Relaxed structures from a DFT study of the aqueous equilibrium [TeO(HO2)2(OH)3]⁻ ⇌ [TeO2(HO2)2(OH)2]²⁻ + H⁺; ligand, in any protonation state: peroxide

They can include metastable forms and fragments. Learned potentials proposed many of the starting structures.

A dissolved species (4 H, 8 O and 1 Te atoms, charge -2, singlet), relaxed in B3LYP-D4 in a continuum of water:
13
pbc="F F F"
Te -0.463 0.044 -0.335
O -0.852 1.121 1.428
O 0.014 0.698 2.519
O 2.272 1.156 -0.571
O 0.909 1.528 -0.919
O -1.689 -1.426 0.29
O -0.09 -0.96 -2.04
O -1.788 1.071 -1.144
O 0.974 -0.779 0.598
H 0.601 0.037 2.045
H 2.104 0.347 -0.004
H -2.59 -1.212 -0.01
H 0.597 -1.625 -1.859

A dissolved species (4 H, 8 O and 1 Te atoms, charge -2, singlet), relaxed in B3LYP-D4 in a continuum of water:
13
pbc="F F F"
Te 0.259 0.05 -0.206
O -0.09 0.93 1.612
O -1.057 1.989 1.531
O -1.5 -2.273 -0.646
O -1.216 -1.316 0.414
O 0.423 -0.9 -1.804
O 1.622 -1.022 0.835
O -1.1 1.317 -0.93
O 1.772 1.283 -0.647
H -0.826 -2.004 -1.337
H 1.175 -1.81 1.19
H -1.33 1.818 -0.08
H 1.868 1.937 0.068

A dissolved species (2 H, 7 O and 1 Te atoms, charge -2, singlet), relaxed in B3LYP-D4 in a continuum of water:
10
pbc="F F F"
Te 0.317 -0.364 0.158
O -1.695 -1.307 -1.743
O -0.877 -1.878 -0.689
O 0.861 2.263 1.323
O 1.602 1.047 1.048
O 0.436 0.395 -1.54
O 1.476 -1.687 0.73
O -1.047 0.293 1.244
H -0.008 1.9 1.619
H -1.065 -0.663 -2.15

A dissolved species (4 H, 8 O and 1 Te atoms, charge -2, singlet), relaxed in B3LYP-D4 in a continuum of water:
13
pbc="F F F"
Te -0.065 -0.221 -0.104
O -0.539 0.785 1.68
O -1.724 1.614 1.511
O 2.542 1.169 -0.205
O 1.175 1.383 -0.66
O -1.22 -1.767 0.468
O 0.363 -1.149 -1.838
O -1.461 0.731 -0.929
O 1.401 -0.937 0.829
H -1.892 1.497 0.528
H 2.43 0.324 0.325
H -2.099 -1.653 0.067
H 1.089 -1.776 -1.673

A dissolved species with 12 outer waters (28 H, 20 O and 1 Te atoms, charge -2, singlet), relaxed in B3LYP-D4 in a continuum of water:
49
pbc="F F F"
Te -0.263 0.141 -1.242
O -0.796 0.882 0.674
O -1.97 1.729 0.608
O 2.163 1.84 -1.227
O 0.773 1.934 -1.63
O -1.198 -1.57 -0.846
O 0.237 -0.458 -3.052
O -1.801 1.049 -1.869
O 1.32 -0.456 -0.4
H -2.18 1.67 -0.378
H 2.174 0.93 -0.798
H -2.168 -1.457 -1.013
H 0.558 -1.402 -3.039
O 0.181 -2.412 3.231
H 0.817 -1.72 2.908
H 0.71 -2.994 3.797
O 1.968 -3.055 -0.51
H 1.192 -3.431 -0.028
H 1.765 -2.081 -0.505
O 3.69 -2.687 1.72
H 3.213 -1.902 2.054
H 3.176 -2.925 0.918
O 1.877 -0.555 2.212
H 1.617 -0.519 1.251
H 1.659 0.349 2.533
O 1.084 -3.054 -3.1
H 1.832 -3.169 -3.705
H 1.466 -3.167 -2.192
O 0.852 1.988 2.609
H 1.405 2.629 2.107
H 0.226 1.652 1.928
O -0.394 4.049 -0.317
H -1.03 3.566 0.241
H 0.044 3.316 -0.813
O -3.817 -0.777 -1.337
H -4.026 -0.545 -0.404
H -3.265 -0.021 -1.645
O -1.995 3.604 -2.78
H -1.55 4.067 -2.047
H -1.886 2.655 -2.523
O -0.407 -3.636 0.804
H -0.759 -2.89 0.268
H -0.228 -3.242 1.69
O -3.997 -0.017 1.359
H -3.296 0.66 1.208
H -4.776 0.488 1.636
O 2.175 3.747 0.867
H 2.324 3.076 0.165
H 1.306 4.12 0.609
